compound  space group  system  functional  remark  result
h-boron nitride  -  Mg substitutional on B neighboring a N antisite on the B site, at the measured lattice, charge +1, atom: N with 2 B at 1.37 to 1.39 Å and 1 Mg at 1.88 Å, 1.6 Å from the defect  r2SCAN  -  ground-state partial charge on nitrogen from Bader analysis -2.20 e; change in N Bader charge relative to the perfect crystal 0.02 e
diamond-cubic Ge  Fd-3m  N on Ge's site next to a vacancy of Ge, at the measured lattice, charge -1, atom: N with 3 Ge at 1.95 to 1.96 Å, part of the defect  r2SCAN  the ground state's spin is unsure  ground-state partial charge on nitrogen from Bader analysis -1.37 e
wurtzite GaN  P63mc  In on Ga's site next to interstitial Li, charge +1, atom: N with 1 Li at 1.89 Å, 3 Ga at 1.97 to 1.99 Å and 1 In at 2.12 Å, 1.9 Å from the defect  r2SCAN  -  ground-state partial charge on nitrogen from Bader analysis -1.65 e; change in N Bader charge relative to the perfect crystal -0.04 e
cubic silver  No. 225  N interstitial, N at its preferred site, with 6 Ag in its coordination shell  r2SCAN  -  partial charge on nitrogen from Bader analysis -1.00 e; N Bader volume 9.7 Å^3
(100)-oriented Si₀.₅Ge₀.₅ with a bare surface (tilted dimers, p(2×2) superstructure)  -  N atom (in C6H18N3Sn; bonded to 2 C and Sn; one of 2 alike) of reacted Sn(NMe2)4 (split into C6H18N3Sn (on Ge and Si) and C2H6N (on Si)), adsorbed at an areal density of 0.82/nm²  r²SCAN on r²SCAN+rVV10 geometries  one random arrangement of the alloy; other products may be lower  initial-state Bader charge of N (no core hole) -1.30 e; Bader charge on core-ionised N, counting the hole's positive charge -1.21 e; Bader electron gain ΔN of the adsorbate in response to core ionization (overestimates the transferred charge) 0.32
silicon (100) surface in the 2×1 reconstruction with one hydrogen atom bonded to each dimer atom  -  N atom (in C6H18N3V; bonded to 2 C and V; one of 3 alike) of the adsorbed product of the step Si-H* + V(NMe2)4 → Si-V(NMe2)3* + HNMe2, adsorbed at an areal density of 0.85/nm²  r²SCAN on r²SCAN+rVV10 geometries  the product may have lower forms  initial-state Bader charge of N (no core hole) -1.24 e; Bader charge on core-ionised N, counting the hole's positive charge -1.18 e; Bader electron gain ΔN of the adsorbate in response to core ionization (overestimates the transferred charge) 0.27; initial-state N 1s CLS range over like atoms (max − min) 0.35 eV
fully NH-covered TiN(111), with NH on the N sites that continue the bulk lattice  -  surface N atom (bonded to 3 Ti, and to Ta of the adsorbate; 0.2 Å above the adsorbate-free surface's top heavy atom) beside the adsorbed product of the step N-H* + Ta(NMe2)5 → N-Ta(NMe2)4* + HNMe2, adsorbed at an areal density of 1.08/nm²  r²SCAN on r²SCAN+rVV10 geometries  an idealized termination; the product may have lower forms  initial-state Bader charge of N (no core hole) -1.59 e; Bader charge on core-ionised N, counting the hole's positive charge -1.35 e
pristine molybdenum (110) substrate  -  N atom (bonded to 2 C and Hf) of intact adsorbed Hf(NEt2)4, adsorbed at an areal density of 0.65/nm²  r²SCAN on r²SCAN+rVV10 geometries  the hole is probably overscreened in this small cell; a charge-transfer final state, so the main line may lie higher  Bader charge on core-ionised N, counting the hole's positive charge -1.19 e; Bader electron gain ΔN of the adsorbate in response to core ionization (overestimates the transferred charge) 0.69
beta-silicon nitride  -  Ta substitutional on Si, defect charge of -1  r2SCAN  the ground state's spin is unsure  average Bader charge of 2 N atoms 1.9 Å from the defect center -2.13 e; Bader partial charge q on one nitrogen atom lying 2.0 Å from the defect center -2.10 e; Bader partial charge q on one nitrogen atom lying 2.1 Å from the defect center -2.13 e; Bader partial charge q on one nitrogen atom lying 2.7 Å from the defect center -2.30 e; average Bader charge of 2 Si atoms 2.7 Å from the defect center 2.97 e; Bader partial charge q on one silicon atom lying 2.9 Å from the defect center 3.08 e
AlN(10-10), with one F on each top Al and one H on each top N  -  N atom (bonded to 2 C and Hf; one of 3 alike) of intact adsorbed Hf(NMe2)4, adsorbed at an areal density of 1.08/nm²  r²SCAN on r²SCAN+rVV10 geometries  -  initial-state Bader charge of N (no core hole) -1.29 e; Bader charge on core-ionised N, counting the hole's positive charge -1.19 e; Bader electron gain ΔN of the adsorbate in response to core ionization (overestimates the transferred charge) 0.12; initial-state N 1s CLS range over like atoms (max − min) 0.13 eV
clean (110)-oriented GaAs surface  -  N atom (bonded to 2 C and Hf; one of 2 alike) of intact adsorbed Hf(NMe2)4, adsorbed at an areal density of 0.74/nm²  r²SCAN on r²SCAN+rVV10 geometries  -  initial-state Bader charge of N (no core hole) -1.26 e; Bader charge on core-ionised N, counting the hole's positive charge -1.19 e; Bader electron gain ΔN of the adsorbate in response to core ionization (overestimates the transferred charge) 0.25
α-cristobalite-type SiO₂(101) with a surface NH₂ concentration of 4.9 × 10¹⁸ m⁻²  -  surface N atom (bonded to 2 H, and to O of the adsorbate; accepting an H bond from N, donating an H bond to N; 0.4 Å above the adsorbate-free surface's top heavy atom) beside reacted atomic O (turned into H2NO (with NH2 from the slab, on Si)), adsorbed at an areal density of 0.61/nm²  r²SCAN on r²SCAN+rVV10 geometries  one of several forms of this termination; the surface is metastable, as it has a lower form; other products may be lower  initial-state Bader charge of N (no core hole) -0.65 e; Bader charge on core-ionised N, counting the hole's positive charge -0.76 e
ZrO₂(-111) (monoclinic, clean surface)  -  N atom (bonded to N and C, and to Zr of the surface) of intact adsorbed benzotriazole, adsorbed at an areal density of 0.75/nm²  r²SCAN on r²SCAN+rVV10 geometries  -  initial-state Bader charge of N (no core hole) -0.70 e
TiC  Fm-3m  interstitial N, another low site, N takes a site of C and pushes that atom out, N next to 6 Ti and 1 C, host C displaced off the lattice sites, 0.17 Å from the nearest ideal C site  r2SCAN  -  partial charge on nitrogen from Bader analysis -1.64 e; N Bader volume 11.2 Å^3
tetragonal niobium trialuminide  No. 139  N trapped at a vacancy of Al, energetically most favorable Al site, N adjacent to 3 Al and 2 Nb  r2SCAN  -  partial charge on nitrogen from Bader analysis -2.16 e; N Bader volume 14.4 Å^3
fluorinated (001)-oriented m-HfO₂ slab with 7.6 bridge-bonded F atoms per nm²  -  N atom (bonded to N) of intact adsorbed N2O, adsorbed at an areal density of 0.95/nm²  r²SCAN on r²SCAN+rVV10 geometries  one of several forms of this termination; the surface is metastable, as it has a lower form  initial-state Bader charge of N (no core hole) 0.54 e